Task: estimate the harmonic transition-state theory on r2SCAN+rVV10//rev-vdW-DF2 result for the reaction RuO(EtCp)* → RuO* + (EtCp)* on Ru(0001) (remark: the same calculation in rev-vdW-DF2 missed its lab check on barriers; DFT didn't follow the whole path).
Answer: log₁₀ of the forward rate constant k$_f$ (s⁻¹) at 200 °C 1.1, log₁₀ of the forward rate constant k$_f$ (s⁻¹) at 300 °C 3.1, log₁₀ of the forward rate constant k$_f$ (s⁻¹) at 400 °C 4.4 and log10(k$_{rev}$/s⁻¹) at 300 °C, per site at unit coverages 1.2

Task: estimate the harmonic transition-state theory on optB88-vdW//rev-vdW-DF2 result for the reaction IrCp(CO)* → Ir(CO)* + (Cp)* on Ir(111) (remark: the same calculation in rev-vdW-DF2 missed its lab check on barriers).
Answer: log₁₀ of the forward rate constant k$_f$ (s⁻¹) at 200 °C 6.0, log₁₀ of the forward rate constant k$_f$ (s⁻¹) at 300 °C 7.0, log₁₀ of the forward rate constant k$_f$ (s⁻¹) at 400 °C 7.7 and log10(k$_{rev}$/s⁻¹) at 300 °C, per site at unit coverages 8.7

Q: What does harmonic transition-state theory on rev-vdW-DF2 give for the reaction MoCp(CO)2(NO)* → MoCp(CO)2* + NO* on Mo(110) precovered with 1.1 (Cp) per nm² (1.75 nm² surface supercell) (remark: this method missed its lab check on clean surfaces' barriers; it may split as it lands; only an estimate, as no saddle converged; may be too fast, as any rise to the separated fragments isn't counted)?
A: The log₁₀ of the forward rate constant k$_f$ (s⁻¹) at 200 °C is 7.6, the log₁₀ of the forward rate constant k$_f$ (s⁻¹) at 300 °C is 8.6 and the log₁₀ of the forward rate constant k$_f$ (s⁻¹) at 400 °C is 9.3.

Q: What does harmonic transition-state theory on optB88-vdW//rev-vdW-DF2 give for the formation of Al(N(CH$_3$)$_2$)3Cl* and CoCl* from Al(N(CH$_3$)$_2$)3* and CoCl$_2$* on the Al/Co termination of CoAl(110) (remark: the same calculation in rev-vdW-DF2 missed its lab check on barriers; the barrier may be far too high, as the path may not begin at the reactant's lowest pose)?
A: The log10 of the forward rate constant in site⁻¹ s⁻¹ at 200 °C and unit coverages is -2.4, the log10 of the forward rate constant in site⁻¹ s⁻¹ at 300 °C and unit coverages is 0.1 and the log10 of the forward rate constant in site⁻¹ s⁻¹ at 400 °C and unit coverages is 1.9.

Q: What does harmonic transition-state theory on optB88-vdW//rev-vdW-DF2 give for the loss of the N(CH$_3$)$_2$ ligand from Al(N(CH$_3$)$_2$)F$_2$* to form AlF$_2$* and N(CH$_3$)$_2$* on the Al-terminated (100) surface of RuAl (remark: the same calculation in rev-vdW-DF2 missed its lab check on barriers)?
A: The log₁₀ of the forward rate constant k$_f$ (s⁻¹) at 200 °C is -0.5, the log₁₀ of the forward rate constant k$_f$ (s⁻¹) at 300 °C is 1.9, the log₁₀ of the forward rate constant k$_f$ (s⁻¹) at 400 °C is 3.6, the log10(k$_{rev}$/s⁻¹) at 300 °C, per site at unit coverages is 9.8 and the log10 of the probability of reaction per surface impingement from the gas at 300 °C is 0.0.

Task: estimate the harmonic transition-state theory on optB88-vdW//rev-vdW-DF2 result for decomposition of adsorbed CHNH to adsorbed CH and adsorbed NH on Al/Ni-terminated NiAl(110) (remark: the same calculation in rev-vdW-DF2 missed its lab check on barriers).
Answer: log₁₀ of the forward rate constant k$_f$ (s⁻¹) at 200 °C 4.4, log₁₀ of the forward rate constant k$_f$ (s⁻¹) at 300 °C 5.9, log₁₀ of the forward rate constant k$_f$ (s⁻¹) at 400 °C 7.0 and log10(k$_{rev}$/s⁻¹) at 300 °C, per site at unit coverages 1.5

Q: What does harmonic transition-state theory on rev-vdW-DF2 give for CHOH_ads → COH_ads + H_ads on silicon-terminated CoSi$_2$(111) (remark: this method missed its lab check on barriers)?
A: The log₁₀ of the forward rate constant k$_f$ (s⁻¹) at 200 °C is 1.5, the log₁₀ of the forward rate constant k$_f$ (s⁻¹) at 300 °C is 3.4, the log₁₀ of the forward rate constant k$_f$ (s⁻¹) at 400 °C is 4.8 and the log10(k$_{rev}$/s⁻¹) at 300 °C, per site at unit coverages is 5.5.

Task: estimate the harmonic transition-state theory on r2SCAN+rVV10//rev-vdW-DF2 result for the conversion of the SiH$_3$OC(CH$_3$)(CHC(CH$_3$)(O)) adsorbate to acetylacetonate and SiH$_3$ adspecies at the Si-terminated (011) face of IrSi (Miller indices for a unit cell with b < a < c) (acac: acetylacetonate) (remark: the same calculation in rev-vdW-DF2 missed its lab check on barriers; a lower, chelated state may have been missed; the path may rise further; it probably has a faster way to split; only an estimate, as no saddle converged; further bonds break past the saddle).
Answer: log₁₀ of the forward rate constant k$_f$ (s⁻¹) at 200 °C 3.6, log₁₀ of the forward rate constant k$_f$ (s⁻¹) at 300 °C 5.3 and log₁₀ of the forward rate constant k$_f$ (s⁻¹) at 400 °C 6.6

Q: What does harmonic transition-state theory on rev-vdW-DF2 give for the decomposition of adsorbed SiCl$_3$F to adsorbed SiCl$_2$F and adsorbed Cl on the silicon-terminated (10$\bar{1}$1) face of hexagonal MoSi$_2$ (remark: this method missed its lab check on barriers)?
A: The log₁₀ of the forward rate constant k$_f$ (s⁻¹) at 200 °C is 3.7, the log₁₀ of the forward rate constant k$_f$ (s⁻¹) at 300 °C is 5.2, the log₁₀ of the forward rate constant k$_f$ (s⁻¹) at 400 °C is 6.2, the log10(k$_{rev}$/s⁻¹) at 300 °C, per site at unit coverages is -1.8 and the log10 of the probability of reaction per surface impingement from the gas at 300 °C is -7.7.

Task: estimate the harmonic transition-state theory on rev-vdW-DF2 result for CCCC* → CCC* + C* on Al-terminated γ-TiAl(110) (remark: this method missed its lab check on barriers; the surface itself rearranges).
Answer: log₁₀ of the forward rate constant k$_f$ (s⁻¹) at 200 °C 3.7, log₁₀ of the forward rate constant k$_f$ (s⁻¹) at 300 °C 5.4, log₁₀ of the forward rate constant k$_f$ (s⁻¹) at 400 °C 6.6 and log10(k$_{rev}$/s⁻¹) at 300 °C, per site at unit coverages -0.8

Q: What does harmonic transition-state theory on optB88-vdW//rev-vdW-DF2 give for isomerization of the cyclic adsorbate cyclo[CCHCHCHCH]* to ring-opened CHCHCHCHC* on W(110) (remark: the same calculation in rev-vdW-DF2 missed its lab check on barriers)?
A: The log₁₀ of the forward rate constant k$_f$ (s⁻¹) at 200 °C is 9.2, the log₁₀ of the forward rate constant k$_f$ (s⁻¹) at 300 °C is 9.9, the log₁₀ of the forward rate constant k$_f$ (s⁻¹) at 400 °C is 10.4 and the log10 k$_b$(300 °C) in s⁻¹, backward reaction is 0.4.

Q: What does harmonic transition-state theory on optB88-vdW//rev-vdW-DF2 give for the reaction CH3OH* → CH2OH* + H* on Rh(111) precovered with 9.9 CO per nm² (1.01 nm² cell) (remark: the same calculation in rev-vdW-DF2 missed its lab check on clean surfaces' barriers; the barrier may be too high, as the path starts above the reactants' lowest state)?
A: The log₁₀ of the forward rate constant k$_f$ (s⁻¹) at 200 °C is 4.2, the log₁₀ of the forward rate constant k$_f$ (s⁻¹) at 300 °C is 5.8, the log₁₀ of the forward rate constant k$_f$ (s⁻¹) at 400 °C is 6.9 and the log10(k$_{rev}$/s⁻¹) at 300 °C, per site at unit coverages is 10.4.

Q: What does harmonic transition-state theory on RPBE//rev-vdW-DF2 give for the reaction N2* → 2 N* on Hf/N-terminated HfN(100) (remark: the program warned about an electronic state; a much lower path may exist; an earlier saddle may be higher)?
A: The log₁₀ of the forward rate constant k$_f$ (s⁻¹) at 200 °C is -20.3, the log₁₀ of the forward rate constant k$_f$ (s⁻¹) at 300 °C is -14.8, the log₁₀ of the forward rate constant k$_f$ (s⁻¹) at 400 °C is -11.0, the log10(k$_{rev}$/s⁻¹) at 300 °C, per site at unit coverages is 0.4 and the log10 of the probability of reaction per surface impingement from the gas at 300 °C is -27.1.

Q: What does harmonic transition-state theory on r2SCAN+rVV10//rev-vdW-DF2 give for the reaction NH3* + Cl* → NH2* + HCl* on Ni/Si-terminated NiSi(010) (axes b < a < c) (remark: the same calculation in rev-vdW-DF2 missed its lab check on barriers; a lower minimum lies just before the saddle)?
A: The log10 of the forward rate constant in site⁻¹ s⁻¹ at 200 °C and unit coverages is -0.4, the log10 of the forward rate constant in site⁻¹ s⁻¹ at 300 °C and unit coverages is 2.2 and the log10 of the forward rate constant in site⁻¹ s⁻¹ at 400 °C and unit coverages is 4.1.

Task: estimate the harmonic transition-state theory on RPBE//rev-vdW-DF2 result for CH$_3$CCHC* dissociation to CH$_2$CCHC* + H* at the (0001) surface of cobalt.
Answer: log₁₀ of the forward rate constant k$_f$ (s⁻¹) at 200 °C 7.5, log₁₀ of the forward rate constant k$_f$ (s⁻¹) at 300 °C 8.4, log₁₀ of the forward rate constant k$_f$ (s⁻¹) at 400 °C 9.0 and log10(k$_{rev}$/s⁻¹) at 300 °C, per site at unit coverages 9.0

Q: What does harmonic transition-state theory on RPBE//rev-vdW-DF2 give for the reaction SiI3CH3* → CH3* + SiI3* on Si-terminated C49-TiSi2(021) (axes a < c < b) (remark: a lower path, on which other bonds change too, may exist; only an estimate, as no saddle converged; the reactant is unbound in this method, so this means little)?
A: The log₁₀ of the forward rate constant k$_f$ (s⁻¹) at 200 °C is 2.4, the log₁₀ of the forward rate constant k$_f$ (s⁻¹) at 300 °C is 4.3 and the log₁₀ of the forward rate constant k$_f$ (s⁻¹) at 400 °C is 5.6.

Task: estimate the harmonic transition-state theory on RPBE//rev-vdW-DF2 result for the fragmentation of surface-bound Mo(HN(CH$_3$)$_2$)(NH$_2$) into Mo(NH$_2$) and HN(CH$_3$)$_2$ adsorbates on Mo/N-terminated beta-Mo$_2$N(001).
Answer: log₁₀ of the forward rate constant k$_f$ (s⁻¹) at 200 °C 2.4, log₁₀ of the forward rate constant k$_f$ (s⁻¹) at 300 °C 4.3, log₁₀ of the forward rate constant k$_f$ (s⁻¹) at 400 °C 5.5 and log10(k$_{rev}$/s⁻¹) at 300 °C, per site at unit coverages 8.3

Task: estimate the harmonic transition-state theory on rev-vdW-DF2 result for the surface reaction CH$_2$CO_ads → CH$_2$_ads + CO_ads over Ni(111) (remark: this method missed its lab check on barriers).
Answer: log₁₀ of the forward rate constant k$_f$ (s⁻¹) at 200 °C 10.5, log₁₀ of the forward rate constant k$_f$ (s⁻¹) at 300 °C 11.0, log₁₀ of the forward rate constant k$_f$ (s⁻¹) at 400 °C 11.4, log10(k$_{rev}$/s⁻¹) at 300 °C, per site at unit coverages 2.2 and log10 of the probability of reaction per surface impingement from the gas at 300 °C 0.0

Task: estimate the harmonic transition-state theory on r2SCAN+rVV10//rev-vdW-DF2 result for *SiN(C(CH$_3$)(NCH$_3$))(CH$_3$) dissociation to *Me-amd + *Si on Cu(111) (Me-amd: N,N'-dimethylacetamidinate) (remark: the same calculation in rev-vdW-DF2 missed its lab check on barriers).
Answer: log₁₀ of the forward rate constant k$_f$ (s⁻¹) at 200 °C 6.0, log₁₀ of the forward rate constant k$_f$ (s⁻¹) at 300 °C 7.2, log₁₀ of the forward rate constant k$_f$ (s⁻¹) at 400 °C 7.9 and log10(k$_{rev}$/s⁻¹) at 300 °C, per site at unit coverages 10.7

Task: estimate the harmonic transition-state theory on RPBE//rev-vdW-DF2 result for SiF$_4$_ad → SiF$_3$_ad + F_ad on RhSi(011) (MnP-type, Si-terminated, axes b < a < c).
Answer: log₁₀ of the forward rate constant k$_f$ (s⁻¹) at 200 °C 1.0, log₁₀ of the forward rate constant k$_f$ (s⁻¹) at 300 °C 2.9, log₁₀ of the forward rate constant k$_f$ (s⁻¹) at 400 °C 4.2, log10(k$_{rev}$/s⁻¹) at 300 °C, per site at unit coverages -2.6 and log10 of the probability of reaction per surface impingement from the gas at 300 °C -13.1

Q: What does harmonic transition-state theory on rev-vdW-DF2 give for the reaction CH3C* → CH3* + C* on N/Ti-terminated TiN(100) (remark: this method missed its lab check on barriers)?
A: The log₁₀ of the forward rate constant k$_f$ (s⁻¹) at 200 °C is -3.4, the log₁₀ of the forward rate constant k$_f$ (s⁻¹) at 300 °C is -0.5, the log₁₀ of the forward rate constant k$_f$ (s⁻¹) at 400 °C is 1.6 and the log10(k$_{rev}$/s⁻¹) at 300 °C, per site at unit coverages is 5.3.

Task: estimate the harmonic transition-state theory on rev-vdW-DF2 result for the reaction AlClI3* → AlI3* + Cl* on Al-terminated θ-CuAl2(001) (remark: this method missed its lab check on barriers; an adsorbate has partly split; no saddle was found on the path).
Answer: log₁₀ of the forward rate constant k$_f$ (s⁻¹) at 200 °C 13.0, log₁₀ of the forward rate constant k$_f$ (s⁻¹) at 300 °C 13.1 and log₁₀ of the forward rate constant k$_f$ (s⁻¹) at 400 °C 13.1

Q: What does harmonic transition-state theory on optB88-vdW//rev-vdW-DF2 give for Ta(NH$_2$)I$_2$* dissociation into TaI$_2$* + NH$_2$* on the nitrogen-terminated (10$\bar{1}$1) surface of ε-TaN (remark: the same calculation in rev-vdW-DF2 missed its lab check on barriers)?
A: The log₁₀ of the forward rate constant k$_f$ (s⁻¹) at 200 °C is 5.3, the log₁₀ of the forward rate constant k$_f$ (s⁻¹) at 300 °C is 6.6, the log₁₀ of the forward rate constant k$_f$ (s⁻¹) at 400 °C is 7.6 and the log10(k$_{rev}$/s⁻¹) at 300 °C, per site at unit coverages is 4.0.